First-principles data

With r2SCAN, we obtain for Sc2ZnO4 (space group R3m) (at 4 GPa) (remark: without LO-TO splitting) a maximum zone-center phonon frequency (no LO-TO splitting) of 685 cm^-1.
With r2SCAN, we obtain for monoclinic RbTlPdF₃Br (space group Pm, no. 6) ((001)-plane biaxial strain: +1%) (remark: without LO-TO splitting) a maximum zone-center phonon frequency (no LO-TO splitting) of 500 cm^-1.
With LDA, we obtain for CaIrB (space group P-6m2) (remark: without LO-TO splitting) a maximum zone-center phonon frequency (no LO-TO splitting) of 680 cm^-1.
With r2SCAN, we obtain for epsilon-Bi₂O₃ (space group Pccn, no. 56) (biaxially strained by +3% in the (100) plane, cell otherwise fixed) (remark: without LO-TO splitting) a maximum zone-center phonon frequency (no LO-TO splitting) of 604 cm^-1.
Calculations on Hf2SnSe6 (space group P-3m1) with optB88-vdW (remark: without LO-TO splitting) yield a maximum zone-center phonon frequency (no LO-TO splitting) of 251 cm^-1.
Calculations on monoclinic SnGe₃C₂ (space group Cm, no. 8) (4 GPa) with PBEsol (remark: without LO-TO splitting) yield a maximum zone-center phonon frequency (no LO-TO splitting) of 1033 cm^-1.
Calculations on tetragonal TiNbCoSi₂ (titanium niobium cobalt silicide) (space group I4̄m2, no. 119) (2.5 GPa) with PBEsol (remark: without LO-TO splitting) yield a maximum zone-center phonon frequency (no LO-TO splitting) of 566 cm^-1.
Calculations on tetragonal ZnAl₂SnAs₄ (zinc aluminum tin arsenide) (space group I4̄2m, no. 121) with PBEsol (remark: without LO-TO splitting) yield a maximum zone-center phonon frequency (no LO-TO splitting) of 355 cm^-1.